Computed values

Calculations on Ca2RuN3 (Cmce) with DFT-r2SCAN yield a Ca 3d partial density of states at the Fermi level per eV per Ca atom of 0.20, a Ru 4d partial density of states at the Fermi level per eV per Ru atom of 1.11 and a N 2p partial density of states at the Fermi level per eV per N atom of 0.32.

With r2SCAN+rVV10, we obtain for La6PtS5 (C2/m) a La 5d partial density of states at the Fermi level per eV per La atom of 0.61, a La 4f partial density of states at the Fermi level per eV per La atom of 0.083, a Pt 5d partial density of states at the Fermi level per eV per Pt atom of 0.055 and a S 3p partial density of states at the Fermi level per eV per S atom of 0.046.

With DFT-r2SCAN, we obtain for La7Co2In3 (Cmmm) a La 5d partial density of states at the Fermi level per eV per La atom of 0.75, a La 4f partial density of states at the Fermi level per eV per La atom of 0.10, a Co 3d partial density of states at the Fermi level per eV per Co atom of 0.29, an In 5s partial density of states at the Fermi level per eV per In atom of 0.017 and an In 5p partial density of states at the Fermi level per eV per In atom of 0.37.

With DFT-r2SCAN, we obtain for Sc2ZrN (Immm) a Sc 3d partial density of states at the Fermi level per eV per Sc atom of 0.86, a Zr 4d partial density of states at the Fermi level per eV per Zr atom of 0.93 and a N 2p partial density of states at the Fermi level per eV per N atom of 0.078.

Calculations on ordered ZrAs0.2P0.8 (Immm) with DFT-r2SCAN yield a Zr 4d partial density of states at the Fermi level per eV per Zr atom of 0.72, an As 4s partial density of states at the Fermi level per eV per As atom of 0.012, an As 4p partial density of states at the Fermi level per eV per As atom of 0.12 and a P 3p partial density of states at the Fermi level per eV per P atom of 0.11.

Calculations on TaVMo (P4/nmm) with DFT-r2SCAN yield a Ta 5d partial density of states at the Fermi level per eV per Ta atom of 0.65, a V 3d partial density of states at the Fermi level per eV per V atom of 1.24 and a Mo 4d partial density of states at the Fermi level per eV per Mo atom of 0.78.

With r2SCAN+U, we obtain for CsCo2P6O18 (C2/m) a Co 3d partial density of states at the Fermi level per eV per Co atom of 2.19, a P 3p partial density of states at the Fermi level per eV per P atom of 0.008 and an O 2p partial density of states at the Fermi level per eV per O atom of 0.072.

With DFT-r2SCAN, we obtain for Ni2RhPt3 (P4/mmm) a Ni 3d partial density of states at the Fermi level per eV per Ni atom of 1.21, a Rh 4d partial density of states at the Fermi level per eV per Rh atom of 1.31 and a Pt 5d partial density of states at the Fermi level per eV per Pt atom of 0.57.